Ti₂V₃Fe in R3̄m by DFT (PBEsol) -> average volume per atom 13.7 Å^3/atom